Calculated properties

Task: estimate the r²SCAN+U result for cadmium iron oxide spinel ferrite.
Answer: volume 11.9 Å³/atom

Task: estimate the r²SCAN+rVV10 result for AsTeBr [P3m1].
Answer: volume 28.7 Å³/atom

Q: What does r2SCAN meta-GGA give for N5Ta3Zr7 [No. 99]?
A: The volume is 14.8 Å³/atom.

Q: What does r²SCAN+rVV10 give for BaMnS3 [No. 194]?
A: The volume is 21.9 Å³/atom.

Q: What does r²SCAN+U give for V3Tc2F14 [P-1]?
A: The volume is 13.2 Å³/atom.

Q: What does r2SCAN meta-GGA give for Rh8Cu3Ga5 [Pm-3m]?
A: The volume is 13.2 Å³/atom.

Task: estimate the r2SCAN meta-GGA result for Ge2Na [No. 141].
Answer: volume 24.0 Å³/atom

Task: estimate the r2SCAN meta-GGA result for Li4PdO4 [Pc].
Answer: volume 8.9 Å³/atom